Within DFT (r2SCAN), N_C⁰ (next to 5 Hf and 1 Ta) in Hf₄TaC₃N₂ (Cm) (30-atom cell, from the pure elements) is found to have an energy of formation of -1.25 eV.

Within BEEF-vdW, Al_Ti⁰ in Zr₂TiAl₃ (P6₃/mmc) (36-atom cell, from the pure elements) (remark: doubtful: it includes the strain energy of another functional's geometry) is found to have an energy of formation of -0.97 eV.

A neutral Mo-on-Cu antisite in MoCuAl2 (Cmmm) (32-atom cell, from the pure elements) was studied in MACE-MPA-0 (machine-learned potential), where its energy of formation equals 0.60 eV.

Sc_V⁰ in ScVCr₂O₆ (R3) (40-atom cell, from the pure elements) was studied in r2SCAN+rVV10 (remark: doubtful: it includes the strain energy of another functional's geometry), where its energy of formation equals -3.87 eV.

Va_Ga⁰ in Sc₃GaO (P6₃/mmc) (30-atom cell, from the pure elements) was studied in r2SCAN+rVV10, where its energy of formation equals 4.41 eV.

Va_N⁰ (site 3 of 3) in Zr₄NbN₅ (R3̄m) (30-atom cell, from the pure elements) was studied in DFT (r2SCAN), where its energy of formation equals 3.54 eV.

Within DFT-PBEsol, Va_Ag⁰ (site 1 of 2) in Ag₂CdGeTe₄ (I4̄) (32-atom cell, from the pure elements) is found to have an energy of formation of 0.45 eV.

Va_La⁰ in La₂RuPt₃As₄ (P4̄m2) (30-atom cell, from the pure elements) was studied in r2SCAN+SOC (remark: doubtful: it includes the strain energy of another functional's geometry), where its energy of formation equals 4.47 eV.